{"formula": "MoCl5* + B* → MoCl4* + BCl* on Mo(110) (23.2 B/nm² precoverage)", "case": "periodic surface cell of 1.12 square nanometres", "xc": "RPBE//rev-vdW-DF2", "remark": "an adsorbed state may be short-lived; the barrier may be too low, as DFT didn't follow the whole path; DFT didn't follow the whole path", "reverse activation energy relative to the separately adsorbed products [eV]": 2.95}
{"formula": "decomposition of adsorbed HCOOH to adsorbed HCO and adsorbed OH on Rh(111) with 6.0 preadsorbed Cl atoms per nm²", "case": "periodic surface cell of 1.01 square nanometres", "xc": "RPBE//rev-vdW-DF2", "remark": "the barrier may be too high, as the path starts above the reactants' lowest state", "reverse activation energy relative to the separately adsorbed products [eV]": 0.60, "transition-state energy relative to the gas-phase reactant [eV]": 1.53, "transition-state energy relative to that on the clean surface, both referenced to the gas phase [eV]": 0.82}
{"formula": "reaction HCOOH* → HCO* + OH* on Ru(10-15) precovered with 0.6 cymene per nm²", "case": "1.69 nm² cell, cymene: p-cymene", "xc": "RPBE//rev-vdW-DF2", "remark": "the search may have missed a lower arrangement of the layer", "reverse activation energy relative to the separately adsorbed products [eV]": 1.33}